When TiSnSr₂O₆ (space group P4/mmm) is calculated with DFT (PBEsol), the formation energy is -2.75 eV atom⁻¹.
When SrPbS3 (space group R3m) is calculated with DFT (PBEsol), the formation energy is -0.81 eV atom⁻¹.
When Hg3S2Se (space group P3m1) is calculated with DFT-LDA, the formation energy is -0.26 eV atom⁻¹.
We ran MACE-MPA-0 (machine-learned potential) on RhFe₃ (space group R-3m) and found that its formation energy is 0.03 eV atom⁻¹.